First-principles data

Task: estimate the r2SCAN with spin–orbit coupling result for conduction electrons in Ag1 Sc1 Se3 Sr1 (P2₁/m, No. 11) (remark: The undoped crystal's own electrons and holes change the coefficient by 10 μV/K or more up to 10¹⁸ per cm³ at 900 K, and the second set's often at heavier doping and lower temperature too. Those values hang on the gap, and on giving electrons and holes the same relaxation time. r2SCAN usually makes a gap too narrow. HSE06 gives these bands a gap of 1.40 eV).
Answer: peak τ-scaled power factor σS²/τ at room temperature 4.5 ×10¹⁰ W/(m K² s), peak τ-scaled power factor σS²/τ at 600 K 11 ×10¹⁰ W/(m K² s) and peak τ-scaled power factor σS²/τ at 900 K 17 ×10¹⁰ W/(m K² s)

Task: estimate the r2SCAN with spin–orbit coupling result for conduction electrons in F6 Hg3 S2 Si1 (P3̄m1, No. 164).
Answer: thermopower S with 1e+18 carriers/cm³ at 900 K -597 μV/K, thermopower S with 1e+19 carriers/cm³ at 900 K -399 μV/K, thermopower S with 1e+20 carriers/cm³ at 900 K -208 μV/K and thermopower S with 1e+21 carriers/cm³ at 900 K -63 μV/K